First-principles data

formula; symmetry; method; result; observed
post-perovskite Fe2O3; Cmcm; r²SCAN+U shifted to the HSE06 gap; "refractive index along the a axis at 589 nm 3.01; n (E ∥ b, λ = 589 nm) 2.74; refractive index along the c axis at 589 nm 2.72"; Fe2O3 (hematite, R-3c): refractive index = 3.22 (single crystal, at 589 nm, in the basal plane, relative to air), refractive index = 2.94 (at 589 nm, along c)
cesium uranium chloride (Cs2UCl6); #164; r²SCAN+U shifted to the HSE06 gap; "index of refraction at 589 nm for light polarized perpendicular to the c-axis 1.74; refractive index along the c axis at 589 nm 1.72"; -
Ac2 O2 S1; #164; r²SCAN shifted to the HSE06 gap; "index of refraction at 589 nm for light polarized perpendicular to the c-axis 2.15; refractive index along the c axis at 589 nm 2.17"; -
cesium potassium gold antimonide (Cs3K2AuSb2); #166; r²SCAN+rVV10 shifted to the HSE06 gap; "index of refraction at 589 nm for light polarized perpendicular to the c-axis 2.93; refractive index along the c axis at 589 nm 3.92"; -
RbMoO2(AsO4); Fddd; r²SCAN shifted to the HSE06 gap; "refractive index along the a axis at 589 nm 1.83; n (E ∥ b, λ = 589 nm) 1.85; refractive index along the c axis at 589 nm 1.95"; -
barium magnesium titanium nitride (BaMg3TiN4); #8; r²SCAN shifted to the HSE06 gap; "n (E ∥ b, λ = 589 nm) 2.42; index of refraction at 589 nm for light polarized perpendicular to the ab-plane 2.47; refractive index along the a axis at 589 nm 2.55"; -
Ca2ZrSnN4; P2/m; r²SCAN shifted to the HSE06 gap; "refractive index along the c axis at 589 nm 2.67; refractive index at 589 nm normal to the bc plane 2.92; n (E ∥ b, λ = 589 nm) 3.01"; -
C10H8O4; #15; r²SCAN+rVV10 shifted to the HSE06 gap; "n (E ∥ b, λ = 589 nm) 1.66; n at 589 nm along the indicatrix axis 54° from the crystallographic c axis 1.70; principal refractive index at 589 nm (17° from a) 1.82"; -
O1 Se3 Sn4; #31; r²SCAN+rVV10 shifted to the HSE06 gap; "refractive index along the a axis at 589 nm 4.22; n (E ∥ b, λ = 589 nm) 4.10; refractive index along the c axis at 589 nm 3.96"; -
C10H18O3; P-1; r²SCAN+rVV10 shifted to the HSE06 gap; "refractive index for 589 nm light polarised at an angle of 9° to the b-axis 1.57; n at 589 nm along the indicatrix axis 23° from the crystallographic c axis 1.60; principal refractive index at 589 nm (26° from a) 1.62"; -
CeHfTi2O8; I-4; r²SCAN shifted to the HSE06 gap; "index of refraction at 589 nm for light polarized perpendicular to the c-axis 2.40; refractive index along the c axis at 589 nm 2.29"; -
C8H10ClNO3; P-1; r²SCAN+rVV10 shifted to the HSE06 gap; "refractive index at 589 nm normal to the bc plane 1.55; refractive index for 589 nm light polarised at an angle of 28° to the b-axis 1.83; n at 589 nm along the indicatrix axis 47° from the crystallographic c axis 2.16"; -
potassium silver yttrium chloride (KAgYCl6); #5; r²SCAN+rVV10 shifted to the HSE06 gap; "principal refractive index at 589 nm (38° from a) 1.62; n at 589 nm along the indicatrix axis 42° from the crystallographic c axis 1.95; n (E ∥ b, λ = 589 nm) 2.11"; -
rubidium zinc bromide (RbZnBr3); #36; r²SCAN+rVV10 shifted to the HSE06 gap; "refractive index along the a axis at 589 nm 1.85; n (E ∥ b, λ = 589 nm) 1.79; refractive index along the c axis at 589 nm 1.80"; -
C6H4Cl2N2O2; P21/c; r²SCAN+rVV10 shifted to the HSE06 gap; "principal refractive index at 589 nm (19° from a) 1.60; n (E ∥ b, λ = 589 nm) 2.16; n at 589 nm along the indicatrix axis 11° from the crystallographic c axis 2.46"; -
Co1 O6 Po1 Ra1; #5; r²SCAN+U shifted to the HSE06 gap; "n at 589 nm along the indicatrix axis 15° from the crystallographic c axis 2.17; principal refractive index at 589 nm (15° from a) 2.34; n (E ∥ b, λ = 589 nm) 2.37"; -
Cl2 H6 N2 Sr1; #12; r²SCAN+rVV10 shifted to the HSE06 gap; "principal refractive index at 589 nm (45° from a) 1.52; n (E ∥ b, λ = 589 nm) 1.55; n at 589 nm along the indicatrix axis 41° from the crystallographic c axis 1.57"; -
C15H14Br2O4; #2; r²SCAN+rVV10 shifted to the HSE06 gap; "refractive index (589 nm, nearly ⊥ bc plane) 1.65; n at 589 nm along the indicatrix axis 26° from the crystallographic c axis 1.83; refractive index for 589 nm light polarised at an angle of 40° to the b-axis 2.17"; -
cesium potassium indium fluoride (CsK2In3F12); #166; r²SCAN shifted to the HSE06 gap; "index of refraction at 589 nm for light polarized perpendicular to the c-axis 1.41; refractive index along the c axis at 589 nm 1.43"; -
K3Al2Bi3 intermetallic; #63; r²SCAN shifted to the HSE06 gap with spin–orbit coupling; "refractive index along the a axis at 589 nm 3.52; n (E ∥ b, λ = 589 nm) 3.25; refractive index along the c axis at 589 nm 3.82"; -
Tl2CeSb2S6; C2/m; r²SCAN+rVV10 shifted to the HSE06 gap; "n(589 nm) nearly ⊥ ab 3.34; principal refractive index at 589 nm (7° from a) 3.93; n (E ∥ b, λ = 589 nm) 4.23"; -
As3 Ge1 Si2; #12; r²SCAN+rVV10 shifted to the HSE06 gap; "n (E ∥ b, λ = 589 nm) 3.79; principal refractive index at 589 nm (3° from a) 3.89; n(589 nm) nearly ⊥ ab 3.90"; -
C11H20Cl2GeN2; #9; r²SCAN+rVV10 shifted to the HSE06 gap; "n at 589 nm along the indicatrix axis 25° from the crystallographic c axis 1.67; n (E ∥ b, λ = 589 nm) 1.76; principal refractive index at 589 nm (41° from a) 1.77"; -
B2 Ba1 Fe1 O6; #2; r²SCAN+U shifted to the HSE06 gap; "principal refractive index at 589 nm (29° from a) 1.81; n at 589 nm along the indicatrix axis 20° from the crystallographic c axis 1.59; refractive index for 589 nm light polarised at an angle of 61° to the b-axis 1.92"; -
lithium barium niobium nitride (Li3Ba2NbN4); #15; r²SCAN shifted to the HSE06 gap; "principal refractive index at 589 nm (3° from a) 2.45; n(589 nm) nearly ⊥ ab 2.45; n (E ∥ b, λ = 589 nm) 2.50"; -
Cl1 O2 Sb1 Zn1; #11; r²SCAN+rVV10 shifted to the HSE06 gap; "principal refractive index at 589 nm (30° from a) 2.09; n (E ∥ b, λ = 589 nm) 2.18; n at 589 nm along the indicatrix axis 24° from the crystallographic c axis 2.22"; -
Mo1 O8 Sb1 Tm2; #65; r²SCAN+U shifted to the HSE06 gap; "refractive index along the a axis at 589 nm 2.40; n (E ∥ b, λ = 589 nm) 2.05; refractive index along the c axis at 589 nm 2.34"; -
C16H14MnN3O4; #2; r²SCAN+rVV10 shifted to the HSE06 gap; "principal refractive index at 589 nm (30° from a) 1.74; n at 589 nm along the indicatrix axis 16° from the crystallographic c axis 1.93; refractive index for 589 nm light polarised at an angle of 36° to the b-axis 2.06"; -
monoclinic TcO2; -; r²SCAN shifted to the HSE06 gap; "n at 589 nm along the indicatrix axis 23° from the crystallographic c axis 3.76; n (E ∥ b, λ = 589 nm) 3.92; principal refractive index at 589 nm (51° from a) 4.09"; -
rubidium plutonium iodide (Rb2PuI6); #2; r²SCAN+rVV10 shifted to the HSE06 gap; "refractive index for 589 nm light polarised at an angle of 10° to the b-axis 1.72; n at 589 nm along the indicatrix axis 38° from the crystallographic c axis 2.16; principal refractive index at 589 nm (4° from a) 2.39"; -
thallium actinium iodide (TlAcI); #166; r²SCAN shifted to the HSE06 gap with spin–orbit coupling; "index of refraction at 589 nm for light polarized perpendicular to the c-axis 3.59; refractive index along the c axis at 589 nm 3.60"; -
I1 O6 Ra1 Tl1; #149; r²SCAN shifted to the HSE06 gap; "index of refraction at 589 nm for light polarized perpendicular to the c-axis 1.94; refractive index along the c axis at 589 nm 1.86"; -